Computed values

We ran r2SCAN on Na3AlF6 (space group Immm) and found that its calculated energy gap is 7.03 eV.